Computed values

formula  space group  case  theory  result
tetragonal Mn2B  I4/mcm  ε_biax = +2% in the (100) plane, all other strains zero  r2SCAN  DOS within ~0.2 eV of E_F 0.855 states/eV per atom; strain energy per atom 16.34 meV per atom; avg. in-plane stress (+ = tension) 14.48 GPa
hexagonal CoIrV  P63/mmc  -  PBEsol  DOS within ~0.2 eV of E_F 0.711 states/eV per atom; arithmetic mean of the Voigt and Reuss shear moduli 159.2 GPa; isotropic Young's modulus in the Voigt–Reuss–Hill (VRH) scheme 406.6 GPa; C11 539.2 GPa; C12 220.0 GPa; C13 158.8 GPa
tetragonal AlZr  P4/mmm  -  r2SCAN+D3(BJ)  DOS within ~0.2 eV of E_F 0.677 states/eV per atom; Fermi velocity averaged over the Fermi surface 5.318 10⁵ m/s; directionally averaged bare plasma frequency 5.498 eV; ħω_p,ab 5.849 eV; ħω_p,c 4.719 eV; orientationally averaged ρλ figure of merit 9.741 10⁻¹⁶ Ω m²
orthorhombic Pt5Mn  Cmmm  -  rev-vdW-DF2  DOS within ~0.2 eV of E_F 1.062 states/eV per atom; near-E_F spin polarization 20.15 %; largest on-site spin moment 3.718 μB
rhombohedral Ti2VSe6  R-3  -  r2SCAN+D3(BJ)  DOS within ~0.2 eV of E_F 0.417 states/eV per atom; near-E_F spin polarization 69.98 %; largest on-site spin moment 1.406 μB
tetragonal Dy2AsO2  I4/mmm  using the Sc2AsO2 cell parameters  r2SCAN  DOS within ~0.2 eV of E_F 0.493 states/eV per atom; near-E_F spin polarization -69.37 %; largest on-site spin moment 4.876 μB
cubic GaCo2Ge  Fm-3m  -  PBEsol  DOS within ~0.2 eV of E_F 0.403 states/eV per atom; Fermi velocity averaged over the Fermi surface 4.644 10⁵ m/s; near-E_F spin polarization 29.31 %; arithmetic mean of the Voigt and Reuss shear moduli 60.00 GPa; isotropic Young's modulus in the Voigt–Reuss–Hill (VRH) scheme 163.0 GPa; C11 271.3 GPa
tetragonal ordered Ba0.5Sr0.5TaNS2  I4mm  -  PBEsol  DOS within ~0.2 eV of E_F 0.223 states/eV per atom
tetragonal MoNbN  P4/nmm  +2% equibiaxial strain in (001)  r2SCAN  DOS within ~0.2 eV of E_F 0.339 states/eV per atom; strain energy per atom 19.80 meV per atom; avg. in-plane stress (+ = tension) 12.23 GPa
tetragonal ZnAu3Y4  P4/mmm  -  vdW-DF3-opt1  DOS within ~0.2 eV of E_F 0.641 states/eV per atom
hexagonal VB2  -  -1.5% [0001] uniaxial strain  N12  DOS within ~0.2 eV of E_F 0.409 states/eV per atom; Fermi velocity averaged over the Fermi surface 4.705 10⁵ m/s; strain energy per atom 2.869 meV per atom; uniaxial tensile stress (negative in compression) -7.855 GPa
rutile-type TaO2  -  -  r2SCAN  DOS within ~0.2 eV of E_F 0.374 states/eV per atom